First-principles data

[r2SCAN] Ag1 Au1 Zr1 in Imm2: C11 = 146 GPa, C12 = 143 GPa, C13 = 96.1 GPa, C22 = 172 GPa, C23 = 113 GPa, C33 = 233 GPa